Calculations on orthorhombic Ti-Ta-Pt compound Ti<sub>5</sub>TaPt<sub>6</sub> in Cmmm, No. 65 with PBEsol yield a calculated band gap of 0.00 eV.

Calculations on tetragonal Lu-Ir-Co compound Lu<sub>2</sub>IrCo in P4/mmm, No. 123 (in the unit cell of Sc<sub>2</sub>IrCo) with revTPSS (remark: doubtful) yield a spin polarisation near the Fermi level of 32.96 % and a largest spin moment on one atom of 0.636 μB.

With PBEsol+DMFT, we obtain for monoclinic AgCrP<sub>2</sub>S<sub>6</sub> in P2/c, No. 13 (remark: not the ground state) a largest lasting moment of a d shell in the paramagnet of 3.143 μB and a largest instantaneous moment of a d shell of 3.350 μB.

With GFN1-xTB (tight binding), we obtain for In3Al2P5 in R-3m (remark: doubtful: the cell isn't fully relaxed) a volume of 18.8 Å³ per atom.

With PBEsol, we obtain for trigonal tin silicide Sn<sub>9</sub>Si<sub>7</sub> in P3m1, No. 156 (-0.75% biaxial strain parallel to (0001)) a volume of 27.4 Å³ per atom.

With SevenNet-l3i5+D3(BJ) (machine-learned potential), we obtain for monoclinic Hf<sub>2</sub>TeSeH<sub>2</sub>Br<sub>2</sub> in Pm, No. 6 a lowest optical phonon at the zone centre (negative if imaginary) of 74.20 cm⁻¹.

Calculations on rhombohedral In<sub>3</sub>Al<sub>5</sub>Sb<sub>7</sub>As in R3m, No. 160 (in the unit cell of Ga<sub>3</sub>Al<sub>5</sub>Sb<sub>7</sub>As) with HSE06 yield a calculated band gap of 0.50 eV.

With r2SCAN, we obtain for rhombohedral potassium cadmium tin iodide K<sub>2</sub>CdSnI<sub>6</sub> in R3, No. 146 (+1% biaxial strain parallel to (0001)) a calculated band gap of 1.53 eV.